First-principles data

With MACE-MPA-0 (machine-learned potential), we obtain for orthorhombic Cu4WMoHf10 (Cmmm) (remark: doubtful: it relaxed to a cell whose proportions differ from the given one's by over 8%) an aggregate shear-wave velocity VS of 1.388 km s⁻¹ and a Debye characteristic temperature from elastic data of 175.7 K.
Calculations on monoclinic Zr2Hf4C3O2 (C2) with DFT (r2SCAN) yield an aggregate shear-wave velocity VS of 3.359 km s⁻¹ and a Debye characteristic temperature from elastic data of 467.6 K.
With rigid-ion Morse (force field), we obtain for tetragonal Zn4SiGeO8 (I-4) an aggregate shear-wave velocity VS of 2.883 km s⁻¹ and a Debye characteristic temperature from elastic data of 425.8 K.
Calculations on CoNiPtCu4 (C2/c) with EAM (force field) yield an aggregate shear-wave velocity VS of 2.314 km s⁻¹ and a Debye characteristic temperature from elastic data of 342.0 K.
Calculations on tetragonal Al2In2TiHf3 (I4mm) with DFT (r2SCAN) yield an aggregate shear-wave velocity VS of 2.557 km s⁻¹ and a Debye characteristic temperature from elastic data of 315.5 K.
Calculations on monoclinic Y3Ca3As2PS3 (Cm) with DFT (PBEsol) yield an aggregate shear-wave velocity VS of 3.426 km s⁻¹ and a Debye characteristic temperature from elastic data of 396.5 K.
Calculations on Ba2Au6Tl3In3 (Pm) with SevenNet-l3i5 (machine-learned potential) yield an aggregate shear-wave velocity VS of 0.841 km s⁻¹ and a Debye characteristic temperature from elastic data of 94.68 K.
Calculations on tetragonal Ga4AsP2Bi (P-42m) with PET-OMat-S+D3(BJ) (machine-learned potential) yield an aggregate shear-wave velocity VS of 2.602 km s⁻¹ and a Debye characteristic temperature from elastic data of 299.9 K.
Calculations on tetragonal Co8Mn (I4/mmm) with DFT (PBEsol) yield an aggregate shear-wave velocity VS of 3.277 km s⁻¹ and a Debye characteristic temperature from elastic data of 494.8 K.
Calculations on rhombohedral GaZn3Y2La2 (R3m) with DFT (r2SCAN) yield an aggregate shear-wave velocity VS of 2.229 km s⁻¹ and a Debye characteristic temperature from elastic data of 253.5 K.
Calculations on trigonal Ni2PdCo3 (P3m1) with DFT (PBEsol) yield an aggregate shear-wave velocity VS of 3.334 km s⁻¹ and a Debye characteristic temperature from elastic data of 494.1 K.
Calculations on cubic BiHg4Ba4K4Sb3 (P-43m) with SevenNet-l3i5 (machine-learned potential) yield an aggregate shear-wave velocity VS of 1.035 km s⁻¹ and a Debye characteristic temperature from elastic data of 102.7 K.
Calculations on monoclinic NbTaRb6Se6Te2 (Cm) with PET-OMAD-S+D3(BJ) (machine-learned potential) yield an aggregate shear-wave velocity VS of 1.374 km s⁻¹ and a Debye characteristic temperature from elastic data of 141.3 K.
Calculations on VMo3B4 (Pm) with SevenNet-0 (machine-learned potential) yield an aggregate shear-wave velocity VS of 3.224 km s⁻¹ and a Debye characteristic temperature from elastic data of 500.0 K.
Calculations on monoclinic Zn6HgCdTe3Se5 (Cm) with Stillinger-Weber (force field) yield an aggregate shear-wave velocity VS of 2.197 km s⁻¹ and a Debye characteristic temperature from elastic data of 246.8 K.
Calculations on tetragonal W3MoNb12 (I4/mmm) with SevenNet-l3i5 (machine-learned potential) yield an aggregate shear-wave velocity VS of 1.683 km s⁻¹ and a Debye characteristic temperature from elastic data of 218.1 K.
With PET-OMat-S (machine-learned potential), we obtain for monoclinic BiRu8Y6Sb (P2/m) an aggregate shear-wave velocity VS of 2.454 km s⁻¹ and a Debye characteristic temperature from elastic data of 305.9 K.
Calculations on Mg2SnSiAs4 (I-4) with PET-OMAD-S (machine-learned potential) yield an aggregate shear-wave velocity VS of 2.350 km s⁻¹ and a Debye characteristic temperature from elastic data of 266.4 K.
Calculations on Ti5Co3Al2 (P4/mmm) with DFT (PBEsol) (remark: doubtful: it relaxed to a cell whose proportions differ from the given one's by over 8%) yield an aggregate shear-wave velocity VS of 3.283 km s⁻¹ and a Debye characteristic temperature from elastic data of 454.1 K.
With PET-OMat-S (machine-learned potential), we obtain for monoclinic PtNi2Co8 (C2/m) an aggregate shear-wave velocity VS of 2.927 km s⁻¹ and a Debye characteristic temperature from elastic data of 431.5 K.
Calculations on Mn2Co8AlIn5 (P2/m) with SevenNet-0 (machine-learned potential) yield an aggregate shear-wave velocity VS of 1.731 km s⁻¹ and a Debye characteristic temperature from elastic data of 242.9 K.
Calculations on tetragonal Ir2ZrHfSb2 (P-42m) with DFT (PBEsol) yield an aggregate shear-wave velocity VS of 2.356 km s⁻¹ and a Debye characteristic temperature from elastic data of 283.7 K.
Calculations on W2Mo8AlNi (P-1) with SevenNet-l3i5 (machine-learned potential) yield an aggregate shear-wave velocity VS of 2.185 km s⁻¹ and a Debye characteristic temperature from elastic data of 294.7 K.
Calculations on orthorhombic W2Ta6Nb (Immm) with MACE-MPA-0 (machine-learned potential) yield an aggregate shear-wave velocity VS of 1.908 km s⁻¹ and a Debye characteristic temperature from elastic data of 246.0 K.
Calculations on monoclinic Mg6TeSe5 (C2/m) with PET-OMat-S (machine-learned potential) yield an aggregate shear-wave velocity VS of 2.994 km s⁻¹ and a Debye characteristic temperature from elastic data of 352.6 K.
Calculations on monoclinic Ni4Zr3HfGe4 (Pm) with PET-OMat-S (machine-learned potential) yield an aggregate shear-wave velocity VS of 2.697 km s⁻¹ and a Debye characteristic temperature from elastic data of 359.4 K.
With PET-OMat-S (machine-learned potential), we obtain for hexagonal Cu3PtNiSc3 (P-62c) an aggregate shear-wave velocity VS of 2.190 km s⁻¹ and a Debye characteristic temperature from elastic data of 286.9 K.
Calculations on orthorhombic Sr8S2Te5Se (Immm) with MACE-MPA-0+D3(BJ) (machine-learned potential) yield an aggregate shear-wave velocity VS of 2.340 km s⁻¹ and a Debye characteristic temperature from elastic data of 240.3 K.
Calculations on tetragonal Rh3Mn2Mg (P4/mmm) with DFT (PBEsol) yield an aggregate shear-wave velocity VS of 2.883 km s⁻¹ and a Debye characteristic temperature from elastic data of 401.4 K.
With PET-OMat-S (machine-learned potential), we obtain for monoclinic Cd2Ag4Ge2SeSTe6 (Pm) an aggregate shear-wave velocity VS of 1.531 km s⁻¹ and a Debye characteristic temperature from elastic data of 162.8 K.
With DFT (r2SCAN), we obtain for CsRbH2BrCl3 (C2) an aggregate shear-wave velocity VS of 1.372 km s⁻¹ and a Debye characteristic temperature from elastic data of 147.7 K.
With DFT (r2SCAN), we obtain for ZrTi3B2 (Cm) an aggregate shear-wave velocity VS of 4.343 km s⁻¹ and a Debye characteristic temperature from elastic data of 594.3 K.